formula, system, theory, remark, energy of the segregated solute minus that of the solute on a substitutional site in bulk MoSi2 [eV]
Co_Mo at the (114)[1-10] symmetric tilt grain boundary in C11b MoSi2, "substitutional at the most open Mo site, one solute per 0.81 nm²", r²SCAN, not checked against measurements, -1.74
Sb in place of Si at the coincidence heterointerface of tetragonal MoSi2(110) and pure Ru(0001), "Si-site substitution 1.2 Å from the interfacial plane, one impurity atom per 1.24 nm², supercell of 7:19 surface unit cells, 4.2° in-plane rotation, 1.6% and 1.3% strain applied to Ru", r²SCAN, "not checked against measurements; an idealized interface, with no sites tried inside the Ru", -0.35